* Ag2BeSnS4 in I-42m, (110) surface: r²SCAN+rVV10 surface energy 0.60 J/m²
* praseodymium nickel antimonide (PrNiSb) in P6_3/mmc, (10-11) face, without spin polarization: r2SCAN work function 3.31 eV
* Cu7Au intermetallic in Fm-3m: r2SCAN calculated band gap 0.00 eV
* MnRh4In3 intermetallic in P4/mmm, (1 1 1) face: r²SCAN+rVV10 work function 4.35 eV
* Li3Nd2(BO3)3 in P2_1/c: r2SCAN (remark: 4f moments left out) net moment 0.00 μB per atom
* NbSe4 in P4/mcc, (100) surface: r2SCAN surface energy 0.12 J/m²
* Zr2Si in I4/mcm: RPBE (remark: −2.26 eV and −2.05 eV on other faces) adsorption energy of OH by RPBE -1.867 eV
* SrB4Se7 in Pmn2_1: HSE06 calculated band gap 3.16 eV
* LiGe2N3 in Cmc21: r²SCAN+rVV10 shear modulus 94 GPa, Young's modulus 231 GPa
* brownmillerite-type dicalcium aluminate: DD-RSH-CAM calculated excess of the least direct gap over the band gap by DD-RSH-CAM 0.00 eV
* LiGeTe2 in P-1: r²SCAN+rVV10 energy of formation -0.48 eV per atom
* LiCu2Sn intermetallic in P6_3/mmc, (11-20) face: RPBE adsorption energy of O by RPBE -0.154 eV
* Cu2HgGeTe2Se2 in C2, (111) surface: r²SCAN+rVV10 surface energy 0.50 J/m²
* CoGa2Al6 in P-62m, interstitial O: r2SCAN binding energy of one added O atom 3.08 eV, volume that one added O atom takes up 11.5 Å³, change of the cell's net moment with one O atom added 0.00 μB
* Lu3Pd intermetallic in Pnma, (0 2 1) face: r2SCAN surface energy 1.25 J/m²
* CuGeON in Pmc2_1, (0 1 2) face: r²SCAN+rVV10 (remark: may be polar) surface energy 1.32 J/m²
* barium silver sulfide (Ba3Ag2S4) in C2/c, neutral S vacancy defect, in the sulfur-rich limit: r2SCAN defect formation energy 3.40 eV
* FeAl5 in I4/mcm: r2SCAN mean energy of a set of vacancies 1.24 eV
* NiMn2N2 in I4/mmm: r2SCAN volume 9.7 Å³ per atom
* KAu3Tl4 intermetallic in P4/mmm: r2SCAN shear modulus 6 GPa, Young's modulus 17 GPa
* barium gallium antimonide (Ba5Ga5Sb) in P-6m2: r2SCAN volume 30.9 Å³ per atom
* calcium aluminum germanide (Ca2Al3Ge) in R-3m, (20-25) face: r2SCAN work function 3.26 eV
* niobium nitride (Nb5N6) in P6_3/mcm, isolated Cd solute atom: r2SCAN heat of solution of Cd 1.78 eV, heat of solution of Cd at saturation 1.78 eV, change of volume by one atom of Cd 4.0 Å³
* Ru2TaIn intermetallic in P4/mmm: r2SCAN energy of formation -0.41 eV per atom
* ilmenite cadmium metastannate: G0W0 with the Wannier-Mott model (from r²SCAN) (remark: estimated for the indirect exciton, with the direct one at 3.03 eV, and with the binding by the Wannier-Mott model) calculated optical gap by G0W0 and the Bethe-Salpeter equation 2.92 eV [measured: band gap = 3.07 eV (ilmenite)]
* HfBe2 in P6/mmm: r²SCAN+rVV10 net moment 0.00 μB per atom
* MgSbF5 in P21/c: G0W0@r²SCAN calculated band gap by G0W0 7.64 eV
* Y6Co2In intermetallic in Immm: r²SCAN+rVV10 elongation of the equilibrium shape 1.13, flatness of the equilibrium shape 1.01, share of the equilibrium shape on its main form of face 17 %, mean surface energy of the equilibrium shape 1.311 J/m², formation energy of a 5 nm particle 0.034 eV per atom, sphericity of the equilibrium shape 0.96
* Fe5Pd intermetallic in Cmmm, (1 3 1) face: r2SCAN surface energy 2.17 J/m²
* wurtz-stannite Cu2HgSiS4: DD-RSH-CAM with spin-orbit coupling calculated band gap 2.14 eV
* hafnium zirconium nitride (HfZr4N6) in Cmcm: r2SCAN energy of formation -1.85 eV per atom
* calcium aluminum oxide (Ca3AlO) in Pm-3m, (1 0 0) face: RPBE adsorption energy of N by RPBE -1.55 eV